Computed values

- hydroxylated wurtzite ZnO(0001), with 5.6 bridging OH per nm², surface Zn atom (bonded to 4 O, and to I of the adsorbate; 1.1 Å below the adsorbate-free surface's top heavy atom) beside the adsorbed product of the step O-H* + SnI4 → O-SnI3* + HI, coverage 0.92 per nm²: r²SCAN ΔSCF on r²SCAN+rVV10 geometries (remark: its lab check passed, but had no case like this; the slab has an unscreened polarization field; the product may have lower forms) final-state (screening) part of the Zn 2p3/2 shift (relative to the substrate's own line) 0.05 eV